First-principles data

Crystal & System & Theory & Remark & Result \\
\hline
Ni69La25P6 amorphous alloy & - & r²SCAN & a learned potential made the glass & vibrational specific heat (harmonic, T = 100 K) 0.221 kJ/(kg K); vibrational specific heat (harmonic, T = 150 K) 0.266 kJ/(kg K); vibrational specific heat (harmonic, T = 200 K) 0.288 kJ/(kg K); vibrational specific heat (harmonic, T = 250 K) 0.300 kJ/(kg K); vibrational specific heat (harmonic, T = 300 K) 0.306 kJ/(kg K); vibrational specific heat (harmonic, T = 400 K) 0.314 kJ/(kg K) \\
amorphous Co43Cu14.2Nb14.2Ti14.2Zr14.2 & - & r²SCAN & a learned potential made the glass; this method failed its lab check & vibrational thermal conductivity κ_vib (300 K) 0.74 W m-1 K-1 \\
amorphous Si94Ca6 oxide & - & r²SCAN+rVV10 & a learned potential made the glass & density 2.353 g cm⁻³; Young's modulus E 69.956 GPa; mean cation coordination number 4.083; average bond length 1.682 angstrom; E_form -2.988 eV/atom \\
a-ZrO0.898N0.735 & - & r²SCAN+rVV10 & a learned potential made the glass & vibrational specific heat (harmonic, T = 500 K) 0.507 kJ/(kg K); vibrational specific heat (harmonic, T = 600 K) 0.523 kJ/(kg K) \\
amorphous La2O3 & Mo on La's site, mean over sites & r²SCAN & the same calculation in HSE06 failed its lab check; a learned potential made the glass & trap level E_t − E_v (+2/+3) 1.83 eV; trap level E_t − E_v (+1/+2) 2.23 eV; trap level E_t − E_v (0/+1) 2.66 eV; trap level E_t − E_v (-1/0) 3.16 eV; trap level E_t − E_v (-1/+1) 2.91 eV \\
a-Ge16As18P7Se59 & - & r²SCAN+rVV10 & a learned potential made the glass & vibrational specific heat (harmonic, T = 100 K) 0.221 kJ/(kg K); vibrational specific heat (harmonic, T = 150 K) 0.269 kJ/(kg K); vibrational specific heat (harmonic, T = 200 K) 0.294 kJ/(kg K); vibrational specific heat (harmonic, T = 250 K) 0.308 kJ/(kg K); vibrational specific heat (harmonic, T = 300 K) 0.317 kJ/(kg K); vibrational specific heat (harmonic, T = 400 K) 0.325 kJ/(kg K) \\
amorphous Ti62Ta23Sc10Zr5 oxide & - & r²SCAN+rVV10 & a learned potential made the glass; this method failed its lab check; its conductivities tend to be low & κ_AF at 300 K 0.973 W m-1 K-1; thermal diffusivity at 300 K 0.388 mm²/s \\
a-Si0.55La0.26Zr0.19O1.034N0.557 & - & r²SCAN+rVV10 & a learned potential made the glass & vibrational specific heat (harmonic, T = 100 K) 0.183 kJ/(kg K); vibrational specific heat (harmonic, T = 150 K) 0.277 kJ/(kg K); vibrational specific heat (harmonic, T = 200 K) 0.353 kJ/(kg K); vibrational specific heat (harmonic, T = 250 K) 0.414 kJ/(kg K); vibrational specific heat (harmonic, T = 300 K) 0.463 kJ/(kg K); vibrational specific heat (harmonic, T = 400 K) 0.534 kJ/(kg K) \\